Computed values

DFT-PBEsol predicts that Y2Rh3Au in R-3m, #166 has a density of states N(E) averaged over approximately E_F ± 0.4 eV of 0.784 states/eV per atom.
r2SCAN+D3(BJ)-ATM gives Ca substituting for Zr (Ca_{Zr}) in ZrO2 in P42/nmc, #137 (sublattice concentration 1/16) a substitution energy E_sub of 7.20 eV.
PET-MAD-S 1.6 (machine-learned potential) gives neutral interstitial He (He_{i}) in SrMg2Zn9 in C2/m, #12 (36-atom supercell, referenced to the pure elements) an E_f of 1.91 eV.
v2-sregTM predicts that the (10-10) face of LaScPt2Ge2 in P-3m1, #164 (15.1 Å thick layer) has a density of states N(E) averaged over approximately E_F ± 0.2 eV of 0.516 states/eV per atom.
SevenNet-0 (machine-learned potential) gives Li2TlAsSeS3 in Cm, #8 (remark: doubtful: it relaxed to a cell whose proportions differ from the given one's by over 8%) a ΔE_f of -0.63 eV/atom.
rVV10 predicts that Bi substituting for S (Bi_{S}) (site 4 of 4) in Hf2SnS4Se2 in P3m1, #156 (sublattice concentration 1/16) has a calculated energy gap between occupied and unoccupied states of 0.000 eV.
PET-OMat-S (machine-learned potential) gives MgCd3AsSe2I in P1, #1 a shear sound speed (polycrystalline) of 1.656 km/s and a Debye temperature from elastic constants of 175.0 K.
HISS gives the (110) face of NaCl-type AmP (11.9 Å thick layer) a density of states N(E) averaged over approximately E_F ± 0.2 eV of 0.117 states/eV per atom, a spin polarization P close to the Fermi level of 99.46 % and a maximum local spin moment of 5.857 Bohr magnetons.
DFT-HSE06 predicts that the neutral N vacancy (V_{N}) in HfTi3N in Pmn21, #31 (30-atom supercell, referenced to the pure elements) (remark: doubtful: it includes the strain energy of another functional's geometry) has an E_f of 4.43 eV.
DFT-r2SCAN gives a thin film exposing the (100) face of Sr6MgAg (~9 Å thick ({110} of the parent tetragonal lattice)) an E_vac − E_F of 2.66 eV.
DFT-PBEsol gives I substituting for Se in AuGaSe2 in P42/m (1 in 16) a substitution energy E_sub of 1.18 eV.
OFR2 predicts that SrMg4 in I4/m, #87 (remark: doubtful: it includes the strain energy of another functional's geometry) has a ΔE_f of 0.00 eV/atom.
PET-MAD-S 1.6 (machine-learned potential) predicts that the (110) face of Ba4SrAu5 in P4/mmm, #123 (8.3 Å thick layer) has a specific surface energy of 0.54 J/m^2.
DFT-HSE06 gives the (100) surface of CaNi2P4 in Fddd (5.1 Å film) a density of states N(E) averaged over approximately E_F ± 0.2 eV of 0.321 states/eV per atom.
DFT (LDA) predicts that Sn substituting for Al (Sn_{Al}) in SrTiPt2Al in I-4m2, #119 (sublattice concentration 1/5) has a density of states N(E) averaged over approximately E_F ± 0.4 eV of 0.899 states/eV per atom.
rev-vdW-DF2 gives the (100) face of CuZn2Al in I4/mmm, #139 (7.5 Å thick layer) (remark: doubtful) a density of states N(E) averaged over approximately E_F ± 0.2 eV of 0.430 states/eV per atom.
DFT-PBEsol gives In4AlP5 in I-4m2, #119 a shear sound speed (polycrystalline) of 2.812 km/s and a Debye temperature from elastic constants of 322.4 K.
SOGGA gives the neutral Zn vacancy (V_{Zn}) in Ca6ZnGa in I4/mmm, #139 (calculated in a cell of 32 atoms) a density of states N(E) averaged over approximately E_F ± 0.4 eV of 0.905 states/eV per atom.
DFT-r2SCAN gives Ag2CuAu3I8 in C2, #5 a volume per atom of 34.4 Å^3/atom.
GAM gives Cu substituting for Co (site 2 of 2) in CaCo2P2 in P3221 (1 in 12) (remark: doubtful: it includes the strain energy of another functional's geometry) a substitution energy E_sub of 1.43 eV.
SG4 predicts that BaCu2Al3 in P6/mmm has a density of states N(E) averaged over approximately E_F ± 0.4 eV of 0.370 states/eV per atom.
DFT-PBEsol gives Ag4Al in I4/m a lowest q = 0 optical phonon frequency ν_opt (minus sign if imaginary) of 81.23 1/cm.
vdW-DF-cx gives ScHfIr2 in P4/mmm, #123 (remark: doubtful: it includes the strain energy of another functional's geometry) a ΔE_f of -0.99 eV/atom.
HSE06+D3 predicts that a sheet of SiTe in Cmc21 (1 layer) has a VBM depth below vacuum of 4.87 eV.
HISS predicts that the (10-10) face of ScAl2 in P63/mmc, #194 (13.8 Å thick layer) has a density of states N(E) averaged over approximately E_F ± 0.2 eV of 0.500 states/eV per atom.
DFT-HSE06 predicts that the (110) face of CmO2 in Fm-3m, #225 (9.5 Å thick layer) has a magnetic moment per atom of 2.00 μ_B/atom.
r2SCAN+rVV10 gives a sheet of Bi2O2ClBr in P4mm (1 layer) a conduction band minimum below the vacuum level of 4.63 eV.
DFT-r2SCAN gives the (100) surface of Hf2Ga2Al in Fdd2 (7.0 Å film) an average nearest-neighbor distance of 2.651 Å, a slab thickness between the outermost nuclei of 6.172 Å and a separation of the closest pair of atoms of 2.505 Å.
DFT-PBEsol predicts that Cd substituting for Ga in GaAl4P2As3 in R3m (1 in 4) (remark: doubtful: the moment doesn't fit the electron count, so bands are partly filled on this k-mesh) has a total magnetization of the cell of 0.556 Bohr magnetons and a maximum local spin moment of 0.082 Bohr magnetons.
r2SCAN+SOC predicts that LiCuAg3Zn4 in Imm2, #44 has a ΔE_f of -0.07 eV/atom.
DFT-HSE06 predicts that neutral Au on the Al site (Au_{Al}) in HfAuAl in F-43m, #216 (48-atom supercell, referenced to the pure elements) (remark: doubtful: it includes the strain energy of another functional's geometry) has an E_f of 1.85 eV.
HSE03 predicts that the (100) face of InBi3Te4 in I4/mmm, #139 (6.4 Å thick layer) (remark: doubtful) has a density of states N(E) averaged over approximately E_F ± 0.2 eV of 0.672 states/eV per atom.